Simulation summary

compound, symmetry, case, theory, remark, result
rhombohedral gadolinium rhodium hydride (GdRhH6), R-3m, -, GGA-PBEsol, -, density 6.882 g/cm³; mean distance to the nearest neighbour 1.740 Å; lattice constant a 4.427 Å; lattice constant c 11.35 Å; mean distance from the Gd site to its 12 nearest neighbours 2.428 Å
InYSn2, P4/mmm, -, SCAN, -, density of states within about 0.2 eV of the Fermi level 0.388 states/eV per atom
tetragonal intermetallic Zr2Al, I4/mcm, -, HSE, -, lowest optical phonon at the zone centre (negative if imaginary) 107.7 cm⁻¹
MnFe2Co3, P4/mmm, -, HSE03, -, lowest optical phonon at the zone centre (negative if imaginary) 151.4 cm⁻¹
RbCO3, R-3c, -2.4% biaxial strain in the (11-20) plane, r2SCAN+SOC, "doubtful: the average over energy may be far from the value at the Fermi level itself, and can even change the other way", density of states within about 0.2 eV of the Fermi level 1.101 states/eV per atom
cubic CsPbCl3, Pm-3m, -, r²SCAN, without LO-TO splitting, top optical phonon 124 cm⁻¹
TaSe2, R-3m, -, HSEsol+SOC, -, density of states within about 0.2 eV of the Fermi level 0.472 states/eV per atom; mean Fermi velocity 5.715 10⁵ m/s
monoclinic GaSbO4, P21/c, -, HSE12s, -, volume 10.6 Å³ per atom